Calculated properties

AlAs3Ga2, (11-20) slab, approx. thickness: 8 Å, orientation: {110} (parent cubic basis), substitution: N for outermost As
functional: LDA
electron affinity χ: 4.85 eV

Co9NbTa2 (0001) surface in No. 164, 12.6 Å thick layer
functional: PBE
mean NN distance: 2.521 Å
height difference between the highest and lowest nuclei in the film: 10.38 Å
minimum distance between any two atoms: 2.493 Å